Compound & System & Functional & O-O distance in the transition state (breaking bond) [Å] & Magnitude of the transition state's imaginary frequency (rigid slab) [cm-1] & Net Bader charge on the adsorbate in the transition state [e] & Zero-point correction to the forward barrier [eV] \\
\hline
the reaction O2* → 2 O* on Ir(111) precovered with 7.8 CO per nm² & 1.03 nm² cell & rev-vdW-DF2 & 1.73 & 333 & -0.93 & -0.03 \\